VSiC₂ (space group Pmn2₁) by DFT (PBEsol) -> mean density of states in a window of roughly ±0.2 eV centred on EF 0.665 states/eV per atom, shear modulus (VRH average) 75.05 GPa, Hill-averaged Young's modulus 201.3 GPa, νH 0.341, longitudinal sound speed in the polycrystalline material 8.867 km/s, transverse sound velocity vt of the polycrystalline aggregate 4.353 km/s
manganese gallium germanide (MnGaGe) (space group P4/nmm), shear strain of +1.5% between the [110] and [001] directions by DFT (PBEsol) -> mean density of states in a window of roughly ±0.2 eV centred on EF 0.645 states/eV per atom, spin polarisation near the Fermi level -54.73 %, maximum atom-resolved spin moment 1.771 μB, energy relative to the unstrained structure 0.831 meV/atom, shearing stress 1.228 GPa [measured: unstrained MnGaGe (Cu2Sb type, P4/nmm): ordered moment = 1.66 μB (for Mn, M(I) site)]
Y₃Zn₂Al intermetallic (space group P4/mmm) by GAM -> mean density of states in a window of roughly ±0.2 eV centred on EF 0.805 states/eV per atom
titanium carbide (Ti₃C₂) (space group P3̄m1) by hybrid DFT (HSE06) -> mean density of states in a window of roughly ±0.2 eV centred on EF 0.499 states/eV per atom
TiPtPdZn (space group I-4m2), on the lattice of ScPtPdZn by DFT (PBEsol) -> mean density of states in a window of roughly ±0.2 eV centred on EF 0.680 states/eV per atom, mean carrier speed at the Fermi energy 1.941 10⁵ m/s, directionally averaged bare plasma frequency 2.185 eV, intraband plasma energy for polarisation parallel to the basal plane 2.251 eV, direction-averaged ρλ 30.66 10⁻¹⁶ Ω m², basal-plane resistivity scaling figure of merit (ρ0λ) 29.12 10⁻¹⁶ Ω m²
NiCuSn intermetallic (space group I4/mmm), fixed AgCuSn cell by DFT (PBEsol) -> mean density of states in a window of roughly ±0.2 eV centred on EF 0.707 states/eV per atom
Ca₂Ag₃ intermetallic (space group Immm), fixed Ca₂Pd₃ cell by HSE12s -> mean density of states in a window of roughly ±0.2 eV centred on EF 0.438 states/eV per atom
tungsten vanadium carbide (WVC₂) (space group Amm2) by WC -> mean density of states in a window of roughly ±0.2 eV centred on EF 0.734 states/eV per atom